Calculated properties

| formula | space group | theory | result |
|---|---|---|---|
| Ba2MgP2 | Cmc2_1, #36 | GW (G0W0 from r²SCAN) | calculated lowest direct bandgap 2.00 eV; quasi-particle pole strength at the valence band top 0.75; quasiparticle residue at the bottom of the conduction band 0.78; calculated band gap including spin-orbit coupling 1.78 eV; calculated Eg^dir (with SOC) 1.99 eV |
| CrRh3 | Pmmn | r2SCAN meta-GGA | Cr-site Vzz 0.21 ×10²¹ V/m²; quadrupole asymmetry parameter for chromium 0.73; absolute value of the nuclear quadrupole coupling constant of chromium 0.759 MHz; highest pure quadrupole resonance frequency of chromium 0.412 MHz |
| TiSnTe2 | R-3m, #166 | r²SCAN+rVV10 | V/N 28.6 Å³ per atom |
| Pd12PtSb3 | P4/mmm, #123 | r2SCAN meta-GGA | V/N 15.9 Å³ per atom |
| AlSCl | Pca2_1, #29 | r²SCAN+SOC | hole-band spin splitting 45 meV; spin splitting ΔCB 0.00 meV |
| spinel Co2MnS4 | - | r2SCAN meta-GGA | Co-site Vzz -1.83 ×10²¹ V/m²; quadrupole asymmetry parameter for cobalt 0.00; absolute value of the nuclear quadrupole coupling constant of cobalt 18.6 MHz; highest pure quadrupole resonance frequency of cobalt 3.98 MHz; Mn-site Vzz 0.00 ×10²¹ V/m²; S-site Vzz -0.86 ×10²¹ V/m² |
| Sr2In2Sn | C2/m, #12 | r2SCAN meta-GGA | absorption cross section per particle volume (C_abs/V) for a small sphere immersed in water, 400 to 700 nm 17 μm²/μm³; absorption cross section per particle volume (C_abs/V) for a small sphere immersed in water, 700 to 1350 nm 5.2 μm²/μm³ |
| K3MnO3Se | R3c, #161 | r²SCAN shifted to the HSE06 gap | photon energy at which the direct absorption coefficient reaches 1 μm⁻¹ 2.97 eV; calculated energy difference ΔE (absorption onset minus band gap) 0.00 eV; photon energy at which the direct absorption coefficient reaches 10 μm⁻¹ 3.02 eV; direct absorption coefficient at 589 nm 0.00 per μm; η_max of an ideal 0.5 μm thick solar cell (direct transitions only) 3.8 % |
| ordered ScSb0.5P0.5 | P6_3/mmc, #194 | r2SCAN meta-GGA | absorption cross section per particle volume (C_abs/V) for a small sphere immersed in water, 400 to 700 nm 11 μm²/μm³; absorption cross section per particle volume (C_abs/V) for a small sphere immersed in water, 700 to 1350 nm 7.2 μm²/μm³ |
| BaBi(SeO3)2Cl | Cmc2_1, #36 | r2SCAN meta-GGA | average partial charge on barium by Bader partitioning 1.67 e; average partial charge on bismuth by Bader partitioning 2.05 e; average partial charge on selenium by Bader partitioning 2.05 e; average partial charge on chlorine by Bader partitioning -0.78 e; average partial charge on oxygen by Bader partitioning -1.17 e |
| SrMo2(PO4)3 | P-1, #2 | r²SCAN+U | convex hull distance ΔE_hull 0.0 meV per atom; density 3.80 g/cc |
| Hf3Ni4P4 | Immm, #71 | r2SCAN meta-GGA | density of states at the Fermi energy 0.32 per eV per atom |
| RuO(SO4) | C2/c, #15 | r2SCAN meta-GGA | elastic constant C11 280 GPa; elastic constant C12 14.7 GPa; elastic constant C13 129 GPa; elastic constant C22 77.8 GPa; elastic constant C23 34.3 GPa; elastic constant C33 302 GPa |
| Sc3Rh2 | P4/mmm, #123 | r2SCAN meta-GGA | average partial charge on scandium by Bader partitioning 1.16 e; average partial charge on rhodium by Bader partitioning -1.74 e |
| KSrSnCl5 | C2/c, #15 | r²SCAN+rVV10 | nearest-neighbour Sn–Cl distance 2.57 Å; nearest-neighbour Sr–Cl distance 2.84 Å; nearest-neighbour K–Cl distance 3.08 Å |
| K2PaTe3O12 | R-3m, #166 | r2SCAN meta-GGA | T_vis of a 10 nm film 95 %; width of the energy range where the principal components of Re ε differ in sign 0.91 eV; average interband contribution to Im(ε) in the 800–2500 nm range 0.01 |